Calculated properties

With r²SCAN+rVV10, we obtain for orthorhombic BeS$_3$Zn$_2$ [Cmc2$_1$, #36] a net magnetic moment of 0.00 μB/atom.